Simulation summary

MACE-MPA-0 (machine-learned potential) gives N substituting for O (site 2 of 3) in theta-Al<sub>2</sub>O<sub>3</sub> (1 in 18) a substitution energy of 5.18 eV.
PBEsol+D3 predicts that C substituting for N (site 4 of 4) in N<sub>4</sub>Sn<sub>3</sub> [P31c] (1 in 16) (remark: doubtful: it includes the strain energy of another functional's geometry) has a substitution energy of 3.30 eV.
rVV10 predicts that As substituting for Te (site 1 of 2) in a sheet of GeSb<sub>2</sub>Se<sub>2</sub>Te<sub>2</sub> (1 in 8) has a substitution energy of 0.55 eV.
PBE+rVV10L gives Ge substituting for Ga (site 2 of 5) in Ga5Al2As7 [Cm] (1 in 15) (remark: doubtful: it includes the strain energy of another functional's geometry) a substitution energy of 1.12 eV.